Computed values

Co(0001) (clean surface), C atom (in CH3; bonded to 3 H, and to 3 Co of the surface) of reacted ZnMe2 (split into CH3Zn (on Co) and CH3 (on Co)), coverage 1.19 per nm² by r2SCAN on r2SCAN+rVV10 geometries (remark: other products may be lower) => Bader charge of C (ground state) -0.47 e, Bader charge of C (with the core hole, counting its charge) -1.24 e, adsorbate's gain of Bader electrons with the core hole (which overstates the charge transfer) 0.65
bare Cu2O (111) substrate, C atom (in C5HF6O2; bonded to 3 F and C; one of 2 alike) of reacted hexafluoroacetylacetone (enol) (split into C5HF6O2 (on Cu) and H (on O)), coverage 0.81 per nm² by r2SCAN on r2SCAN+rVV10 geometries (remark: another termination may be more stable; the surface is metastable, as it has a lower form; includes a rearrangement of the slab; other products may be lower) => Bader charge of C (ground state) 1.86 e
hydroxylated anatase TiO2 (001) facet with 4.7 singly coordinated OH groups per nm², C atom (in C7H18NSi, which has no bond to the surface; bonded to 2 H, N and C; one of 2 alike) of reacted trimethyl(pyrrolidino)silane (turned into C7H18NSi (with H from the slab, with no bond to the surface)), coverage 0.78 per nm² by r2SCAN on r2SCAN+rVV10 geometries (remark: the real surface's full reconstruction is left out; other products may be lower) => Bader charge of C (ground state) 0.27 e, Bader charge of C (with the core hole, counting its charge) -0.78 e, adsorbate's gain of Bader electrons with the core hole (which overstates the charge transfer) 0.08, range of the initial-state C 1s shifts over the like atoms (highest less lowest) 0.17 eV
bare Ge(100) p(2×2) surface with tilted dimers, C atom (in C2H5; bonded to 3 H and C; one of 2 alike) of the adsorbed product of the step ZnEt* → Zn* + Et* (earlier: ZnEt2 dissociates at its bond to Et), coverage 0.78 per nm² by r2SCAN on r2SCAN+rVV10 geometries (remark: the product may have lower forms) => Bader charge of C (ground state) -0.04 e, Bader charge of C (with the core hole, counting its charge) -1.09 e, adsorbate's gain of Bader electrons with the core hole (which overstates the charge transfer) 0.23
hydroxylated monoclinic ZrO2(-111), with 4.5 bridging OH per nm², C atom (bonded to 2 H, O and C) of intact adsorbed BuOH, coverage 0.75 per nm² by r2SCAN on r2SCAN+rVV10 geometries (remark: a bond of the surface opens) => Bader charge of C (ground state) 0.49 e, Bader charge of C (with the core hole, counting its charge) -0.57 e, adsorbate's gain of Bader electrons with the core hole (which overstates the charge transfer) 0.16
(2×1)-reconstructed bare diamond(100) surface with unbuckled dimers, C atom (bonded to H and 2 C, and to C of the surface) of intact adsorbed acetylacetone (enol), coverage 0.99 per nm² by r2SCAN on r2SCAN+rVV10 geometries (remark: at best metastable, as a reacted form is lower) => Bader charge of C (ground state) 0.01 e, Bader charge of C (with the core hole, counting its charge) -0.92 e, adsorbate's gain of Bader electrons with the core hole (which overstates the charge transfer) 0.73
Ru(0001) (clean surface), C atom (bonded to 3 H and C; one of 12 alike) of intact adsorbed Hf(OtBu)4, coverage 0.63 per nm² by r2SCAN on r2SCAN+rVV10 geometries => Bader charge of C (ground state) 0.02 e, Bader charge of C (with the core hole, counting its charge) -1.11 e, adsorbate's gain of Bader electrons with the core hole (which overstates the charge transfer) 0.49, range of the initial-state C 1s shifts over the like atoms (highest less lowest) 0.86 eV
Cu(111) (clean surface), C atom (bonded to 4 Cl) of intact adsorbed CCl4, coverage 1.14 per nm² by r2SCAN on r2SCAN+rVV10 geometries (remark: at best metastable, as a reacted form is lower) => Bader charge of C (ground state) 0.49 e, Bader charge of C (with the core hole, counting its charge) -0.19 e, adsorbate's gain of Bader electrons with the core hole (which overstates the charge transfer) 1.20
Pd(111) (clean surface), C atom (bonded to H, 2 C and Ru, and to Pd of the surface) of intact adsorbed Ru(EtCp)2, coverage 0.95 per nm² by r2SCAN on r2SCAN+rVV10 geometries (remark: partly dissociated, with a bond stretched by over 18%) => Bader charge of C (ground state) -0.14 e, Bader charge of C (with the core hole, counting its charge) -1.21 e, adsorbate's gain of Bader electrons with the core hole (which overstates the charge transfer) 0.81
bare TiN (100) substrate, C atom (in C9H21O3Ti; bonded to 3 H and C; one of 6 alike) of the adsorbed product of the step Ti(OiPr)4 → Ti(OiPr)3* + OiPr*, coverage 0.86 per nm² by r2SCAN on r2SCAN+rVV10 geometries (remark: not fully relaxed in its magnetic state; the product may have lower forms; the hole is probably overscreened in this small cell) => Bader charge of C (with the core hole, counting its charge) -1.14 e, adsorbate's gain of Bader electrons with the core hole (which overstates the charge transfer) 0.68
Al(111) (clean surface), C atom (in C5H7CuO2; bonded to O and 2 C; one of 2 alike) of the adsorbed product of the step Cu(acac)2 → Cu(acac)* + acac*, coverage 0.91 per nm² by r2SCAN on r2SCAN+rVV10 geometries (remark: the product may have lower forms) => Bader charge of C (ground state) 0.82 e, range of the initial-state C 1s shifts over the like atoms (highest less lowest) 0.11 eV
hydroxylated hexagonal La2O3(0001) surface at a coverage of 10.0 OH nm⁻², C atom (in C2H5Al; bonded to 2 H, C and Al) of the adsorbed product of the step O-H* + O-AlEt2* → (O)2AlEt* + C2H6 (earlier: AlEt3 monomer binds at O-H and loses Et as C2H6), coverage 0.83 per nm² by r2SCAN on r2SCAN+rVV10 geometries (remark: one of several forms of this termination; the surface is metastable, as it has a lower form; the product may have lower forms; a little less sure, as it converged slowly) => Bader charge of C (with the core hole, counting its charge) -1.28 e, adsorbate's gain of Bader electrons with the core hole (which overstates the charge transfer) 0.12